Formula & Space group & Method & Magnetic moment [μB per atom] \\
\hline
Cs$_{2}$KAlAs$_{2}$ & Ibam & r2SCAN+rVV10 & 0.0 \\
LaYbAl$_{4}$ & F$\bar{4}$3m & r2SCAN & 0.0 \\
LiAgTe$_{2}$F$_{10}$ & C2 & r2SCAN+D4 & 0.0 \\
Ni$_{3}$Sn$_{4}$ & C2/m & r2SCAN & 0.0 \\
LiNiWCl$_{6}$ & P222$_{1}$ & r2SCAN+U+rVV10 & 0.0 \\
NiICl & R3m & r2SCAN+rVV10 & 0.0 \\
Fe$_{2}$OCl$_{4}$·4H$_{2}$O & P$\bar{4}$2m & r2SCAN+rVV10 & 0.0 \\
Pt$_{2}$CuGa & I4/mmm & r2SCAN & 0.0 \\
K$_{4}$CuO$_{2}$I$_{2}$ & Ibam & r2SCAN+rVV10 & 0.0 \\
Na$_{3}$RuH$_{7}$ & Imm2 & r2SCAN & 0.0 \\
NaNiF$_{4}$ & C2 & r2SCAN+U & 0.0 \\
Gd3PSe3 & R3c & PBE & 1.0 \\
Mg$_{4}$Mn$_{2}$GeO$_{8}$ & I4/mmm & r2SCAN & 0.0 \\
TiCl2 & R-3m & HSE06+D3 & 0.0 \\
Nb2PTe2 & R-3m & r2SCAN+rVV10 & 0.0 \\
Cs$_{2}$SnI$_{3}$Br$_{3}$ & Pmn2$_{1}$ & r2SCAN+rVV10 & 0.0 \\
Th$_{2}$WN$_{3}$ & Immm & r2SCAN & 0.0 \\
TiNb$_{3}$WC$_{5}$ & R3m & PBE & 0.0 \\
Ca$_{3}$Ni$_{5}$Ga & Imma & r2SCAN & 0.0 \\
layered Li$_{2}$MnO$_{3}$ & - & HSE06 & 0.0 \\
vanadium(III) oxyfluoride & Pmn2$_{1}$ & PBE+U & 0.7 \\
Ca$_{6}$TeI$_{10}$ & P$\bar{1}$ & r2SCAN+rVV10 & 0.0 \\
lithium orthozirconate & Cmcm & r2SCAN & 0.0 \\
Tl$_{2}$PdF$_{4}$ & P4/mmm & r2SCAN & 0.0 \\